{"compound": "clean monoclinic HfO2(001)", "system": "ordered monolayer of the carboxylic acid C7H6O2 (R-COOH → RCOO* + H*, R = phenyl, H* on a surface anion), 2.53 molecules per nm², 2 per cell", "method": "r2SCAN+rVV10 on rev-vdW-DF2 geometries", "remark": "this kind of calculation missed its lab check; such changes were mostly too negative; includes a rearrangement of the surface", "work function change upon coating (vacuum level shift, no band bending) [eV]": -2.04}
{"compound": "bare TiN(100)", "system": "ordered monolayer of the phosphonic acid C10H6F17O3P (R-PO(OH)2 → RPO3H* + ½ H2, R = 1H,1H,2H,2H-perfluorodecyl), 3.2 molecules per nm², 2 per cell", "method": "optB88-vdW on rev-vdW-DF2 geometries", "remark": "this kind of calculation missed its lab check; such changes were mostly too negative; noisy by about 0.05 eV", "change in work function after coating (Δφ) [eV]": 1.63}
{"compound": "clean Cu2O(111)", "system": "ordered monolayer of the thiol C11H24S (R-SH → RS* + H*, R = undecyl, H* on a surface anion), 3.23 molecules per nm², 1 per cell", "method": "rev-vdW-DF2", "remark": "this kind of calculation missed its lab check; such changes were mostly too negative; a non-stoichiometric surface may be more stable; includes a rearrangement of the surface", "work function change upon coating (vacuum level shift, no band bending) [eV]": -1.39}
{"compound": "clean Co(0001)", "system": "ordered monolayer of the thiol C12H23F3S (R-SH → RS* + ½ H2, R = 12,12,12-trifluorododecyl), 3.81 molecules per nm², 1 per cell", "method": "optB88-vdW on rev-vdW-DF2 geometries", "remark": "this kind of calculation missed its lab check; such changes were mostly too negative; noisy by about 0.05 eV", "change in work function after coating (Δφ) [eV]": -1.01}
{"compound": "clean Cu(100)", "system": "ordered monolayer of the phosphonic acid C12H27O3P (R-PO(OH)2 → RPO3H* + ½ H2, R = dodecyl), 4.51 molecules per nm², 2 per cell", "method": "BEEF-vdW on rev-vdW-DF2 geometries", "remark": "this kind of calculation missed its lab check; such changes were mostly too negative", "change in work function after coating (Δφ) [eV]": -0.66}
{"compound": "clean Ag(111)", "system": "ordered monolayer of the thiol C12H26S (R-SH → RS* + ½ H2, R = dodecyl), 4.63 molecules per nm², 1 per cell", "method": "optB88-vdW on rev-vdW-DF2 geometries", "remark": "this kind of calculation missed its lab check; without the metal adatoms that real thiolates bind; such changes were mostly too negative; noisy by about 0.05 eV", "change in work function after coating (Δφ) [eV]": -0.57}
{"compound": "clean Ru(0001)", "system": "ordered monolayer of the amine C4H11N (R-NH2 → RNH2*, R = butyl), 5.29 molecules per nm², 1 per cell", "method": "rev-vdW-DF2", "remark": "this kind of calculation missed its lab check; such changes were mostly too negative", "change in work function after coating (Δφ) [eV]": -3.18}
{"compound": "H:Si(100)-(2×1) with one Si–H bond per dimer atom", "system": "ordered monolayer of the alkene C8H7F9 (Si-H* + R-CH=CH2 → Si-CH2CH2R*, R = 1H,1H,2H,2H-perfluorohexyl), 2.26 molecules per nm², 2 per cell", "method": "rev-vdW-DF2", "remark": "this kind of calculation missed its lab check; such changes were mostly too negative", "work function change upon coating (vacuum level shift, no band bending) [eV]": 0.44}
{"compound": "α-Al2O3(0001) (hydroxylated, 15.3 μ-OH/nm²)", "system": "ordered monolayer of the aminosilane C8H21NSi (O-H* + R-SiMe2(NMe2) → O-SiMe2R* + HNMe2, R = butyl), 2.56 molecules per nm², 2 per cell", "method": "rev-vdW-DF2", "remark": "this kind of calculation missed its lab check; such changes were mostly too negative", "work function change upon coating (vacuum level shift, no band bending) [eV]": 0.32}
{"compound": "bare Mo(110)", "system": "ordered monolayer of the amine C6H7N (R-NH2 → RNH2*, R = phenyl), 4.77 molecules per nm², 2 per cell", "method": "rev-vdW-DF2", "remark": "this kind of calculation missed its lab check; such changes were mostly too negative", "change in work function after coating (Δφ) [eV]": -2.21}
{"compound": "clean W(110)", "system": "ordered monolayer of the thiol C7H8S (R-SH → RS* + ½ H2, R = benzyl), 4.04 molecules per nm², 2 per cell", "method": "r2SCAN+rVV10 on rev-vdW-DF2 geometries", "remark": "this kind of calculation missed its lab check; such changes were mostly too negative", "change in work function after coating (Δφ) [eV]": -1.68}
{"compound": "bare rutile TiO2(110)", "system": "ordered monolayer of the phosphonic acid C8H19O3P (R-PO(OH)2 → RPO3H* + H*, R = octyl, H* on a surface anion), 3.49 molecules per nm², 2 per cell", "method": "rev-vdW-DF2", "remark": "this kind of calculation missed its lab check; sensitive to the slab's thickness; such changes were mostly too negative; protons moved, so the layer isn't quite the equation's product", "work function change upon coating (vacuum level shift, no band bending) [eV]": -1.47}
{"compound": "bare monoclinic WO3(001)", "system": "ordered monolayer of the carboxylic acid C9H18O2 (R-COOH → RCOO* + H*, R = octyl, H* on a surface anion), 3.69 molecules per nm², 2 per cell", "method": "BEEF-vdW on rev-vdW-DF2 geometries", "remark": "this kind of calculation missed its lab check; such changes were mostly too negative; protons moved, so the layer isn't quite the equation's product", "work function change upon coating (vacuum level shift, no band bending) [eV]": -1.88}
{"compound": "clean Pt(111)", "system": "ordered monolayer of the thiol C12H26S (R-SH → RS* + ½ H2, R = dodecyl), 5 molecules per nm², 1 per cell", "method": "BEEF-vdW on rev-vdW-DF2 geometries", "remark": "this kind of calculation missed its lab check; such changes were mostly too negative", "change in work function after coating (Δφ) [eV]": -2.18}
{"compound": "clean Ta(110)", "system": "ordered monolayer of the phosphonic acid C6H7O3P (R-PO(OH)2 → RPO3H* + ½ H2, R = phenyl), 4.35 molecules per nm², 2 per cell", "method": "optB88-vdW on rev-vdW-DF2 geometries", "remark": "this kind of calculation missed its lab check; such changes were mostly too negative; noisy by about 0.05 eV", "change in work function after coating (Δφ) [eV]": -2.75}
{"compound": "clean Au(111)", "system": "ordered monolayer of the thiol C12H26S (R-SH → RS* + ½ H2, R = dodecyl), 3.92 molecules per nm², 2 per cell", "method": "BEEF-vdW on rev-vdW-DF2 geometries", "remark": "this kind of calculation missed its lab check; without the metal adatoms that real thiolates bind; such changes were mostly too negative; without the herringbone reconstruction", "change in work function after coating (Δφ) [eV]": -1.20}